DFT results

| formula | space group | case | functional | remark | result |
|---|---|---|---|---|---|
| tetragonal (P42/nmc) Hf0.5Zr0.5O2 with uncompensated vacancies on 3.12% of the O sites | - | stress-free, one quasi-random Hf16Zr16O62 cell | DFT-PBEsol | not checked against measurements | calculated band gap (counting any defect levels) 1.01 eV |
| gaseous 1-C4F8⁺ | - | doublet, cation of: octafluoro-1-butene | ωB97X-D3(BJ) | - | shortest C-F bond length 1.260 Å; longest C-F bond length 1.341 Å; shortest C-C bond length 1.423 Å; longest C-C bond length 1.565 Å |
| cleavage of fluorine from surface-bound SiF4, with SiF3 and F both staying adsorbed, on tetragonal MoSi2(112) terminated by silicon | - | - | optB88-vdW//rev-vdW-DF2 | not checked against measurements | reaction energy (each species adsorbed separately) -0.98 eV |
| clean (001) surface of germanium with 2×1 periodicity | - | reaction Sb (second layer) + Ge (top layer) → Sb (top layer) + Ge (second layer) (direct exchange between the top two layers; the two bonded atoms swap places directly, with no adatom or vacancy to help), surface cell area 2.56 nm² | rev-vdW-DF2//r2SCAN+rVV10 | not checked against measurements; a bare dimer is flat rather than buckled in some state; the reference surface relaxed to a lower form | activation barrier 0.85 eV; reverse barrier 1.36 eV; overall barrier (largest rise from any state to a later one) 0.94 eV |
| TiSi | Pnma | randomly placed Si vacancies, 12.0 per 100 lattice sites, or 24% of the Si sites | DFT-PBEsol | the lattice partly rebuilt itself on relaxing; a cell changed shape, which a film might not allow; not fully relaxed | shortest distance from Si to the nearest Si 2.29 Å; shortest distance from Si to the nearest Ti 2.39 Å; shortest distance from Ti to the nearest Ti 2.57 Å |
| amorphous In-Ga-Zn oxide (In:Ga:Zn = 1:1:4) | - | O atom (bonded to 1 Ga and 3 Zn; 2.67 Å from the defect) at interstitial H (charge -1; as H on metal; nearest metals Zn at 1.7 Å, Zn at 1.8 Å, Zn at 2.2 Å, Zn at 2.7 Å and Zn at 2.9 Å) | DFT (r2SCAN) | such values missed their lab check; a learned potential made the glass; usually not the lowest form at this charge | quadrupole coupling C_Q of ¹⁷O -1.46 MHz; field-gradient asymmetry η 0.88 |
| H-capped silicon (100)-(2×1) surface, one H on each atom of the dimers | - | reaction Ru(C6H6)(chd) → Ru(C6H6)* + chd (Ru(C6H6)(chd) = (benzene)(1,3-cyclohexadiene)ruthenium), 1.18 nm² surface unit cell | optB88-vdW//r2SCAN+rVV10 | not checked against measurements | reaction energy (from the separated reactants to the separated products) 0.21 eV |
| titanium disilicide | Fddd | vacancy-mediated Pt diffusion, Si-site substitutional–vacancy pair, vacancy also on the Si site, a shortest and c longest axis | PBEsol on r2SCAN geometries | not checked against measurements; an upper bound; activation energies built on it missed their lab check | migration barrier (along [1-10]) 1.22 eV; upper bound on the migration barrier (in all three dimensions) 1.30 eV; top of the highest hop in which the guest moves (above the lowest guest-vacancy pair) 0.84 eV |
| Cu | Fm-3m | under a constant hydrostatic tension of 2 GPa, in tension along [111], other stresses relaxed, stress and strain counted from the hydrostatic state | DFT (r2SCAN) | not checked against measurements; approximate; only a few wavevectors were tested | true stress at the first instability (an elastic one) 18.0 GPa; engineering tensile strain at the first instability 11.7 % |
| graphite(0001) | - | one impact of a neutral 5 eV Ar atom, incident at 60° from the normal, on a line that passes 1.42 Å from C at the top and 1.17 Å from C at the top, slab at 0 K, depths below the host's highest atom, negative above it | r2SCAN molecular dynamics | one trajectory, not a mean | depth of the projectile (at 72.8 fs) -2.26 Å; depth of the projectile (at 88.4 fs) -2.38 Å; depth of the projectile (at 104 fs) -2.60 Å; depth of the projectile (at 119.6 fs) -2.85 Å; depth of the projectile (at 150.7 fs) -3.38 Å; depth of the projectile (at 166.3 fs) -3.65 Å |
| CH3NC(CH2)NCH3 on Si-terminated MnP-type RhSi(011), axes b < a < c | - | - | RPBE//rev-vdW-DF2 | the same calculation in rev-vdW-DF2 missed its lab check | formation energy (against CH4(g), NH3(g) and H2(g)) 5.68 eV |
| freestanding (-101)-oriented monoclinic HfO2 (P21/c) thin film with a thickness of 8 cation layers | - | -1.5% equibiaxial strain, adsorbate-free | r2SCAN+rVV10 | not checked against measurements | in-plane stress along the cell's 5.11 Å edge (of the equally strained bulk crystal, positive if tensile) -5.49 GPa; in-plane stress perpendicular to the cell's 5.11 Å edge (of the equally strained bulk crystal, positive if tensile) -6.01 GPa; in-plane shear stress magnitude along the cell's 5.11 Å edge (of the equally strained bulk crystal) 0.03 GPa; surface stress along the cell's 5.11 Å edge (positive if tensile) 0.98 N/m; surface stress perpendicular to the cell's 5.11 Å edge (positive if tensile) 5.87 N/m; magnitude of the shear surface stress along the cell's 5.11 Å edge 0.00 N/m |
| electron-impact fragmentation of LuOF gas into the cation LuF⁺ and the atomic anion O⁻ | - | - | r2SCAN-D4//ωB97X-D3(BJ) | not checked against measurements | thermochemical threshold energy at 0 K 11.06 eV |
| Ba-substituted polar orthorhombic HfO2 with Ba on 3.12% of cation sites and 1.56% of the O sites vacant to compensate it | - | film orientation (001), -1% biaxial strain, Hf31BaO63 simulation cell, one quasi-random structure | r2SCAN+rVV10 | - | density 10.513 g/cm³; effective polar phonon frequency 315 cm-1 |
| amorphous Al2O3 with 7.2 OH per nm² | - | bis(tert-butylimido)bis(dimethylamido)molybdenum adsorbed on a full inhibitor layer of acetylacetone (enol) (bound by Hacac + OH* → C5H7O2* + H2O; 3.6 per nm²), less one molecule per cell,, 1.11 nm² cell | transition-state theory on ωB97M-V//r2SCAN+rVV10 | not checked against measurements; crowded by its periodic images; one patch of a glass that a learned potential made; the slab has a lower form; with estimated vibrations | Arrhenius activation energy of molecular desorption (250 °C) 1.13 eV; log10 of the rate constant of molecular desorption in s⁻¹ (150 °C) 6.2; log10 of the rate constant of molecular desorption in s⁻¹ (250 °C) 8.8; log10 of the rate constant of molecular desorption in s⁻¹ (350 °C) 10.5 |
| gaseous SiH(vinyl)⁻ | - | doublet, anion of: hydrido(vinyl)silicon | ωB97X-D3(BJ) | - | Hirshfeld charge on the Si atom -0.41 e; Hirshfeld charge on the lone H on the central Si -0.16 e; Hirshfeld charge on the vinyl ligand -0.43 e; Hirshfeld spin population on the Si atom 0.72; Hirshfeld spin population on the lone H on the central Si 0.03; Hirshfeld spin population on the vinyl ligand 0.26 |
| the gas-phase dissociative ionization e⁻ + PO(OMe)2 → P(OMe)2 + O⁺ + 2 e⁻ | - | - | CCSD(T)//ωB97X-D3(BJ) | not checked against measurements | thermochemical threshold energy at 0 K 18.88 eV |
| zirconium mononitride | Fm-3m | Zn dissolved, Δμi ≤ 0 and vacancy E_f ≥ 0 as the only bounds on the rich limits, no limits from other compounds | PBEsol on r2SCAN geometries | the same calculation in r2SCAN missed its lab check | equilibrium activation energy of diffusion by N vacancies, from its most stable site (Zr-rich) 2.91 eV; equilibrium activation energy of diffusion by N vacancies, from its most stable site (N-rich) 11.46 eV |
| BCl3 + SiH2 → BCl2SiH2Cl (insertion, gas phase) | - | - | r2SCAN-D4//ωB97X-D3(BJ) | - | reaction enthalpy at 298 K -245.4 kJ/mol |
| the gas-phase dissociative electron attachment e⁻ + Hf(SiMe3)(OMe)3 → Hf(OMe)3 + SiMe3⁻ | - | - | PBE0-D3(BJ)//ωB97X-D3(BJ) | not checked against measurements | thermochemical threshold energy at 0 K 2.00 eV |
| (111) face of platinum with one boron atom incorporated substitutionally in its first atomic layer | - | B moves off-site on relaxation | rev-vdW-DF2 | - | height of B above the clean surface's top atoms -0.89 Å; displacement of B from the lattice site 1.84 Å; distance from B to the nearest Pt 2.03 Å; Bader charge of B 0.67 e; largest displacement of a host atom 0.24 Å |
| a bilayer of WSSe (S-W-Se from the bottom) on MoSe2 in AbA BaB stacking | - | sites lettered from the bottom, anions in capitals, strained to a common lattice | optB86b-vdW | not checked against measurements; sensitive to the choice of valence shells | interlayer spacing between the facing atomic planes 3.124 Å |
| pristine Ru(0001) | - | reaction Hf(NMe2)4 → C8H23HfN4* + H* (by C-H scission; Hf(NMe2)4 = tetrakis(dimethylamido)hafnium) at a full inhibitor layer of trichloro(propyl)silane (bound by Si(nPr)Cl3 → SiC3H7Cl* + 2 Cl*; 1.3 per nm²), less one molecule per cell,, supercell area 1.57 nm², p_gas = 10 Pa | transition-state theory on r2SCAN+rVV10 | not checked against measurements; the inhibitors move aside, over an unknown barrier; with estimated vibrations | log10 of the net rate per site in s⁻¹, ignoring competing reactions (150 °C) 4.1; log10 of the net rate per site in s⁻¹, ignoring competing reactions (250 °C) 4.1; log10 of the net rate per site in s⁻¹, ignoring competing reactions (350 °C) 4.0 |
| N-terminated rock-salt TiN(111) / bcc Mo(110) junction | - | listed bottom to top, 9:10 surface-cell match, strain ≤ 0.7%, close-packed rows parallel | RPBE | the same calculation in r2SCAN missed its lab check; an idealized interface | work of adhesion (between the lower TiN and the upper Mo) 3.86 J/m² |